Crystal & Symmetry & System & Theory & Remark & Result \\
\hline
amorphous Al₂O₃ film on amorphous SiO₂ & - & model's 4 O atoms bonded to two Al in the amorphous Al2O3 in a stack & PBEsol on HSE06 geometries & atoms' shifts narrowly missed their lab check; one small model of the interface & mean initial-state O 1s binding energy shift relative to the average in the amorphous Al₂O₃ interior -0.87 eV; min. initial-state O 1s CLS (vs. a-Al₂O₃ interior average) -1.10 eV; maximum initial-state O 1s XPS chemical shift, measured from the mean peak position inside the amorphous Al₂O₃ -0.59 eV \\
non-crystalline Ga-Zn oxide of metal composition Ga:Zn = 2:1 & - & O atom (bonded to 1 Ga and 3 Zn; 3.45 Å from the defect) at an O vacancy holding one H (charge -1; as H on metal; the missing O was bonded to 2 Ga and 2 Zn; nearest metals Ga at 1.1 Å, Ga at 1.7 Å, Zn at 2.5 Å, Ga at 3.2 Å and Zn at 3.4 Å) & r²SCAN & such values missed their lab check; a learned potential made the glass; metals trap two of the electrons, and in HSE06 such forms are almost never as stable as charge +1; includes a lasting rearrangement of the glass; the sign means little, as η is near 1 & ¹⁷O quadrupolar coupling constant C_Q 3.69 MHz; electric field gradient asymmetry parameter 0.94 \\
gas-phase addition MoO2(acac)2 + H2 → MoH(O)(acac)2(OH) & - & acac: acetylacetonate & PW6B95-D3(BJ)//ωB97X-D3(BJ) & not checked against measurements & enthalpy barrier at 298 K with respect to the free reactants on the singlet potential energy surface 211.7 kJ/mol \\
elementary step CH₃CH(CH₃)OH* + * → CH₃CH(CH₃)O* + H* on Mo(110) & - & - & harmonic transition-state theory on rev-vdW-DF2 & this method missed its lab check on barriers & log10 k_fwd (s⁻¹) at 200 °C 11.7; log10 k_fwd (s⁻¹) at 300 °C 12.0; log10 k_fwd (s⁻¹) at 400 °C 12.1; log10 kb (s⁻¹ per site, unit coverages) at 300 °C -2.5; log10 of the probability of reaction per surface impingement from the gas at 300 °C 0.0 \\
bare Ru(0001) & - & O atom (in C5H7CuO2; bonded to C, and to Ru of the surface) of the adsorbed product of the step Cu(acac)2 → Cu(acac)* + acac*, coverage 0.99 per nm² & r2SCAN+rVV10 & the product may have lower forms & O–C bond length 1.28 Å; length of the O-Ru bond to the substrate 2.10 Å; height z (z = 0 at the top heavy atom of the adsorbate-free surface) 2.1 Å \\
Cu adatom on Cu(1 ML)/W(110), pseudomorphic & - & - & r2SCAN+rVV10 & the added element's arrangement is assumed & distance to the closest Cu atom at the transition state for the easiest surface hop 2.28 Å; adatom z coordinate at the saddle point of the easiest hop, with the clean surface's topmost atom at z = 0 1.51 Å; net Bader charge at the saddle point of the lowest-energy hopping path -0.08 e; abs(ms) of the adatom from Hirshfeld partitioning, saddle point of the lowest-barrier hop 0.00 μB \\
gas-phase reaction Sb(NMe2)2 → Sb(NMe2) + NMe2 & - & - & ωB97M(2)//PBE0-D3(BJ) & not checked against measurements; a ground state's spin is unsure & enthalpy of bond dissociation at 298 K 212.0 kJ/mol \\
Si2ON2 & Cmc21 & H on O's site & r2SCAN with HSE06 band edges & the carriers may be the host's own; the host's gap may be too narrow; the carriers probably lie mostly on the host's atoms; this method missed its lab check & transition level ε(+/-) measured from the VBM 3.77 eV; transition level ε(+/-) measured down from the CBM 2.84 eV \\